DFT results

[HSE06 hybrid DFT] diamond cubic Si in Fd-3m, interstitial Ta, charge +1, spin 1, about C3v symmetry, nucleus: Si with 4 Si at 2.33 to 2.36 Å, 4.82 Å from the atom with the most spin, mean of 3 alike (remark: the ground state is unsure; sensitive to the k-mesh; the isotropic part lacks core polarization): isotropic ²⁹Si hyperfine coupling a = -16.2 MHz, axial ²⁹Si hyperfine coupling b (A∥ = a + 2b) = -1.67 MHz